Simulation summary

| crystal | symmetry | functional | calculated energy band gap [eV] |
|---|---|---|---|
| TeS | P3_221, trigonal | HSE06 | 1.30 |